{"formula": "AgGeAs", "sg": "C2, No. 5", "xc": "r2SCAN+rVV10", "enthalpy of formation [eV per atom]": 0.16}
{"formula": "CeSCl", "sg": "Pbca", "xc": "HSE06+D3", "enthalpy of formation [eV per atom]": -2.60}
{"formula": "RuRhGa2", "sg": "Fm-3m", "xc": "r2SCAN", "enthalpy of formation [eV per atom]": -0.58}
{"formula": "CsRb2BP2", "sg": "C2/c", "xc": "r2SCAN+rVV10", "enthalpy of formation [eV per atom]": -0.56}